Computed values

amorphous In-Zn-O with In:Zn = 1:5, Zn atom (bonded to 4 O; 3.38 Å from the defect) at an O vacancy with one H 2.6 Å away (charge +1; as H on metal; the missing O was bonded to 1 In and 3 Zn; the metals nearest to the vacant site are Zn at 2.4 Å, Zn at 2.6 Å, Zn at 2.7 Å, In at 2.9 Å and Zn at 3.1 Å) | HSE06 on r2SCAN geometries (remark: such values missed their lab check; a learned potential made the glass; includes a lasting rearrangement of the glass) | electric quadrupole interaction constant C_Q(⁶⁷Zn): -22.2 MHz
H-passivated Si(100)-2×1 surface made up of H–Si–Si–H dimers, band of the bend of SiH bonded to three Si (mixed with the symmetric Si-C stretch of CH3 bonded to Si; 2 modes per cell) at the reacting site after the step Si-H* + SiMe3Cl → Si-SiMe3* + HCl, simulation cell of 1.2 nm² | GGA-PBEsol (remark: the product may have lower forms) | intensity-weighted mean harmonic frequency: 579 1/cm
a Si vacancy near the interface of amorphous SiO2 on amorphous InGaZnO4, 1.8 Å into the amorphous SiO2 from interface 1 | r²SCAN (remark: one site in one model; one charge is only metastable; the defect moves or rebonds away from this site; includes a wider rearrangement of the stack; an unsure charge correction; the same calculation in HSE06 missed its lab check) | thermodynamic charge-state transition energy (-2/-3) measured from the valence band top of amorphous InGaZnO<sub>4</sub>: 2.46 eV
pristine Cu(110), ordered monolayer of the thiol C18H38S (R-SH → RS* + ½ H2, R = octadecyl), packing density 3.72 molecules/nm², 1 per supercell | rev-vdW-DF2 (remark: this kind of calculation missed its lab check; without the metal adatoms that real thiolates bind; such changes were mostly too negative; a thicker slab binds a little more weakly) | ΔΦ: -0.68 eV
β-silicon nitride (P6<sub>3</sub>/m), B<sub>Si</sub>–Va<sub>N</sub> complex, N site surrounded by 3 Si atoms averaging 1.73 Å away, m<sub>tot</sub>(q = -1) = 1 μB, m<sub>tot</sub>(q = -2) = 0 μB | DD-r2SCAN (remark: one charge is never the lowest (negative U); the pair isn't bound at some charges; one vibration describes it poorly; such values missed their lab check) | Huang–Rhys S of the final charge state -1 after a vertical transition at the geometry of charge state -2: 46 | 1D effective phonon energy ħΩ, charge -1, -1/-2 CCD: 44 meV | Huang–Rhys S of the final charge state -2 after a vertical transition at the geometry of charge state -1: 34 | 1D effective phonon energy ħΩ, charge -2, -1/-2 CCD: 52 meV | PL band width W(0 K) for hole capture by the -2 state: 0.58 eV
a-In–Ga–Zn–O with cation ratio In:Ga:Zn = 3:2:1, Ga atom (bonded to 5 O; 2.93 Å from the defect) at interstitial H (charge +1; as a hydroxyl; nearest metals Ga at 2.5 Å, In at 2.6 Å, Ga at 2.6 Å, In at 2.7 Å and In at 2.8 Å) | r²SCAN (remark: such values missed their lab check; a learned potential made the glass) | quadrupole interaction constant C_Q of the ⁷¹Ga nucleus: 19.0 MHz | electric field gradient asymmetry parameter: 0.54
reaction Al(C2H5)2(acac)* → Al(C2H5)(acac)* + C2H5* on Al-terminated Ni2Al3(10-11), acac: acetylacetonate | rev-vdW-DF2 | transition-state Al–C bond length for the bond being broken: 2.11 Å | ν<sub>imag</sub> of the transition state (magnitude, slab frozen): 24 1/cm | total net Bader charge of the adsorbed species in the TS geometry: -1.88 e | change in forward activation energy on including zero-point energy: 0.01 eV
MoOCl<sub>4</sub> adsorbate on a tetragonal MoSi<sub>2</sub>(112) slab with Si termination and a pre-existing I adlayer of 5.6 atoms nm⁻², A = 1.24 nm² | RPBE//rev-vdW-DF2 (remark: the same calculation in rev-vdW-DF2 missed its lab check on clean surfaces; the surface itself rearranges; the layer rearranges into a higher form than its reference, and a lower one may exist; it may split as it lands; the search may have missed a lower arrangement of the layer; it binds differently on the clean surface) | change in adsorbate binding energy from the clean surface (positive = weakened, negative = strengthened): 2.30 eV
tantalum nitride (TaN) (P-62m), Ar diffusing interstitially, the diffusing argon pushes a host nitrogen atom off its site and takes its place along the way | r²SCAN (remark: not checked against measurements; the small cell strains the interstitial, raising its energy; the small cell strains the saddle, raising its energy; a lower path may have been missed) | migration barrier for 3D diffusion without ZPE correction: 3.67 eV | E<sub>m</sub> (3D diffusion, with ZPE): 3.66 eV
Janus MoSSe homobilayer with atomic sequence S-Mo-Se-Se-Mo-S and stacking sequence AbA BcB from bottom to top, biaxially strained by -4%, stacking written from the bottom layer up, anion sites capitalized | optB86b-vdW (remark: not checked against measurements; sensitive to the choice of valence shells) | interlayer gap Δz between the interfacial atomic planes: 3.291 Å
unsupported (112) nanosheet comprising 8 cationic layers of t-HfO<sub>2</sub> (P42/nmc), reference cell for hkl: 3.6 × 3.6 × 5.2 Å, adsorbate loading per face: 3 HCl per 36 Å² | r2SCAN+rVV10 (remark: not checked against measurements; it may have no barrier to the lower form; sensitive to the arrangement of H; only metastable) | d_1,2 (cation layers numbered from the higher-E<sub>vac</sub> surface): 1.766 Å | d_2,3 (cation layers numbered from the higher-E<sub>vac</sub> surface): 1.791 Å | d_3,4 (cation layers numbered from the higher-E<sub>vac</sub> surface): 1.820 Å | d_4,5 (cation layers numbered from the higher-E<sub>vac</sub> surface): 1.789 Å | d_5,6 (cation layers numbered from the higher-E<sub>vac</sub> surface): 1.815 Å | d_6,7 (cation layers numbered from the higher-E<sub>vac</sub> surface): 1.839 Å
HfH<sub>2</sub>I<sub>2</sub> + AlH<sub>3</sub> → HfH<sub>3</sub>I + AlH<sub>2</sub>I (gas-phase ligand exchange) | ωB97X-D3(BJ) | reacting Hf-I bond length in reactant 1: 2.65 Å | Mayer bond order (MBO) of the reactive Hf–I bond in the first reactant: 1.20 | q<sub>Hirshfeld</sub>(Hf) in the first reactant: 0.55 e | Al–H bond length (reacting bond, second reactant): 1.59 Å | Al–H Mayer bond order in the second reactant (reacting bond): 0.95 | Hirshfeld charge on Al in the second reactant: 0.49 e
aluminum nitride (AlN), Hf<sub>Al</sub>–Hf<sub>Al</sub> complex, charge -1, spin 1/2, about Cs symmetry, nucleus: Al with 4 N at 1.83 to 1.91 Å, 3.01 Å from the atom with the most spin | r2SCAN on HSE06 geometries (remark: the isotropic part lacks core polarization) | ²⁷Al Fermi contact coupling A<sub>iso</sub>: 7.89 MHz | axial part b of the aluminum-27 hyperfine interaction (A∥ = A<sub>iso</sub> + 2b): 1.48 MHz
H transfer to the surface (Si<sub>2</sub>H<sub>6</sub>* → SiH<sub>3</sub>SiH<sub>2</sub>* + H*) on the Si-terminated (112) slab of tetragonal WSi<sub>2</sub> with a preadsorbed Br layer of 6.4 atoms nm⁻², A = 1.24 nm² | RPBE//rev-vdW-DF2 (remark: the surface itself rearranges; the layer has a lower arrangement that the search missed; the saddle has no imaginary mode on a rigid slab; the saddle is mainly another motion than the bond's breaking; the reactant is unbound in this method, so this means little) | activation energy (E<sub>a</sub>) relative to the adsorbed reactant state: 1.77 eV
C diffusion along the Σ3 (110) twist grain boundary in bcc Mo | r²SCAN (remark: this method missed its lab check) | segregation energy relative to the most stable site in bulk Mo (negative = favourable): -1.27 eV
non-crystalline Ti<sub>48</sub>Si<sub>12</sub>O<sub>40</sub>, melted and then quenched | r2SCAN on PBEsol geometries (remark: a learned potential made the glass) | approx. PDOS_Ti(E<sub>F</sub>)/ΣPDOS(E<sub>F</sub>): 93 % | approx. PDOS_Si(E<sub>F</sub>)/ΣPDOS(E<sub>F</sub>): 2 % | approx. PDOS_O(E<sub>F</sub>)/ΣPDOS(E<sub>F</sub>): 6 %
Co substituting for Hf in free-standing monolayer 1T-HfSe<sub>2</sub> | HSE (remark: such sites, shapes and spins missed their lab check) | total spin magnetization for charge state 0: 3 μB | Co–Se bond length to the nearest neighbor (q = 0): 2.43 Å | q<sub>Bader</sub>(Co), charge state 0: 0.86 e | total spin magnetization for charge state -1: 2 μB | Co–Se bond length to the nearest neighbor (q = -1): 2.52 Å | q<sub>Bader</sub>(Co), charge state -1: 0.88 e
hfac adsorbed on Ir(100), hfac: hexafluoroacetylacetonate | rev-vdW-DF2 | Bader charge on the adsorbate (net): -1.02 e | ΔWF on adsorption, 1.86 nm² per adsorbate: 0.20 eV | largest harmonic frequency of the adsorbed species: 3085 1/cm
gaseous AsO2Cl, name: chlorodioxoarsenic | G0W0@ωB97X-D3(BJ)//ωB97X-D3(BJ) | electron binding energy of occupied level 7, numbered downward from the highest with degenerate levels taken together: 15.9 eV | electron binding energy of occupied level 8, numbered downward from the highest with degenerate levels taken together: 19.4 eV
monoclinic ZrO2 (P21/c), N on O's site, on the O site with 3 Zr neighbours at a mean 2.09 Å, net spin 1 μB at charge 0 and 0 μB at charge -1, in a metastable form at charge -1 | r2SCAN + one-dimensional multiphonon theory with HSE06 coupling (remark: one charge is never the lowest (negative U); the host also self-traps holes; from an extrapolated curve; other routes probably dominate; near or past the s-wave limit, so it only shows fast capture; such values missed their lab check badly, and real capture can be far faster) | σ<sub>p</sub> (direct multiphonon, 300 K, q = -1): 1.8e-13 cm²
cadmium telluride (CdTe) (F-43m), [110] compression with full transverse and shear relaxation | r²SCAN | length of the most stretched Cd–Te bond at 0% compressive strain: 2.838 Å | length of the most stretched Cd–Te bond at 0.8% compressive strain: 2.834 Å | length of the most stretched Cd–Te bond at 2% compressive strain: 2.829 Å | length of the most stretched Cd–Te bond at 4% compressive strain: 2.821 Å | length of the most stretched Cd–Te bond at 6% compressive strain: 2.815 Å | length of the most stretched Cd–Te bond at 8% compressive strain: 2.811 Å
clean (010)-oriented β-Ga<sub>2</sub>O<sub>3</sub> slab, ligand transfer O* + NbCl5 → O-NbCl4* + Cl*, which hands Cl to a top Ga atom (originally bonded to 3 O), cell area 1.37 nm² | rev-vdW-DF2//r2SCAN+rVV10 (remark: not checked against measurements; a barrierless path may exist; a higher saddle may lie on the way; the surface is metastable, as it has a lower form) | E(TS) − E(adsorbed state): 0.01 eV | energy of the TS referenced to the separated reactants: -3.06 eV
the reaction Si2Cl6* → SiCl2SiCl3* + Cl* on Si-terminated CoSi2(111) precovered with 1.3 iPr-amd per nm², 1.49 nm² cell, iPr-amd: N,N'-diisopropylacetamidinate | optB88-vdW//rev-vdW-DF2 (remark: the same calculation in rev-vdW-DF2 missed its lab check on clean surfaces' barriers; the clean surface's cell may differ in width) | ΔE<sub>TS</sub> relative to the clean surface (gas-phase reference for both): -0.43 eV
carbon (C) (Fd-3m), Ge<sub>C</sub>–S<sub>C</sub> complex, charge -1, spin 1/2, about Cs symmetry, nucleus: C with 4 C at 1.50 to 1.58 Å, 1.5 Å from the atom with the most spin | HSE | ¹³C isotropic hyperfine parameter a<sub>iso</sub>: 50.3 MHz | dipolar part of the ¹³C hyperfine interaction, (A∥ − A<sub>iso</sub>)/2: 1.12 MHz | atomic spin population (Voronoi partitioning): 0.008 electrons | atomic s spin population ρ<sub>s</sub> (PAW sphere): 0.006 electrons | atomic p spin population ρ<sub>p</sub> (PAW sphere): -0.006 electrons